DFT results

ωB97X-D3(BJ) predicts that the gas-phase transition state [MoCl5···Si(OH)(NH2)3]‡ leading to Mo(OSi(NH2)3)Cl4 + HCl (doublet path; second reactant: a molecular model of a silanol on nitride; surface modeled: silicon nitride) (remark: another of the model's groups binds in the highest saddle, which may lie too low) has a Mayer bond order of the forming H-Cl bond of 0.71.
HSE06 on r2SCAN+rVV10 geometries predicts that Tb-doped polar orthorhombic ZrO2 (Pca2₁) with Tb on 6.25% of cation sites and charge-compensating vacancies on 1.56% of O sites (stress-free cell, one SQS of composition Zr30Tb2O63, uniform +P to -P reversal, polar ↔ spacer layers) (remark: not checked against measurements) has an activation barrier for ferroelectric switching of 20.5 meV per formula unit.